Computed values

| Crystal | Symmetry | Functional | Bulk modulus B [GPa] |
|---|---|---|---|
| hexagonal AlHf₂ | P6₃/mmc, no. 194 | HSE | 118 |
| cubic RhSrKH₆ | F4̄3m, no. 216 | GGA-PBEsol | 36 |
| MgAgZn | P-6m2 | PET-MAD-S 1.6 (machine-learned potential) | 72 |
| cubic Sn₆SiO₈ | F4̄3m, no. 216 | rVV10 | 41 |
| MgScGa2 | P4/mmm | HISS | 75 |
| FePtNi10 | C2/m | GGA-PBEsol | 231 |
| tetragonal Ga₂La₄O | I4/mmm, no. 139 | HSE | 60 |
| hexagonal Ni₆TaHf | P6̄m2, no. 187 | HSE | 218 |
| cubic Zn₂Ge | Fm3̄m, no. 225 | HISS | 74 |
| trigonal WTiBaO₆ | P312, no. 149 | HSE | 99 |
| Sc3Mn2Pd | P4/mmm | GGA-PBEsol | 87 |
| cubic Pt₃RuSr₈ | Pm3̄m, no. 221 | GGA-PBEsol | 36 |